Computed values

Within r²SCAN+rVV10 on rescaled PBEsol geometries, the [011] step on the (100) surface of Ni (space group #225) (no reconstruction, monolayer-high, from the (11 $\bar{1}$ 1) vicinal surface with 13.5 Å wide terraces) (remark: such dipoles came out smaller than the few measured ones) is found to have a step dipole moment per period (positive if it lowers the work function) of 0.137 D.
A Zn atom (neighbours O at 1.83, 1.86 and 1.97 Å; nearest metal Zn at 2.91 Å; 2.24 Å from the defect) at an O vacancy (charge +2; the missing O was bonded to 1 In and 3 Zn; nearest metals Zn at 2.2 Å, Zn at 2.4 Å, Zn at 2.4 Å, In at 2.6 Å and Zn at 3.1 Å) in amorphous indium zinc oxide with an atomic In:Zn ratio of 1:3 was studied in r²SCAN ΔSCF (remark: not checked against measurements; a learned potential made the glass; without the cell's charged background, about 0.2 eV higher per unit of positive charge), where its core-level Zn 2p binding-energy shift (relative to its element's mean in the defect-free film) equals 0.71 eV.
Within RPBE + Boltzmann transport, Pd$_{2}$In (space group #62) (remark: the same calculation in r2SCAN missed its lab check) is found to have a phonon-limited resistivity at 673 K (along a) of 63.9 μΩ cm, a phonon-limited resistivity at 673 K (along b) of 26.4 μΩ cm, a phonon-limited resistivity at 673 K (along c) of 19.0 μΩ cm and a phonon-limited resistivity at 673 K (averaged over directions) of 28.3 μΩ cm.
The Ge–B complex (Ge$_{Si}$–B$_{C}$) in 4H-SiC (polytype: 4H, defect charge: 0, total spin: 1/2, Si site: hexagonal, C site: quasi-cubic, approx. defect point group: C1) was studied in PBEsol on HSE06 geometries, where its net spin on all the B atoms equals 0.23 electrons, its net spin on all the C atoms equals 0.58 electrons, its net spin on all the Ge atoms equals 0.05 electrons and its net spin on all the Si atoms equals 0.14 electrons.